We ran r2SCAN on LiSc5S8 (space group P-1) and found that its decomposition energy ΔEd (compound minus competing phases) is 6 meV atom⁻¹.
When NiCoF6 (space group P-1) is calculated with r²SCAN+U, the decomposition energy ΔEd (compound minus competing phases) is 5 meV atom⁻¹.
We ran r²SCAN+U+rVV10 on thallium nickelate (space group R3) and found that its decomposition energy ΔEd (compound minus competing phases) is 46 meV atom⁻¹.
When Nb2ReB2 (space group P4/mbm) is calculated with r2SCAN, the decomposition energy ΔEd (compound minus competing phases) is -47 meV atom⁻¹ and the cohesion energy is 7.29 eV per atom.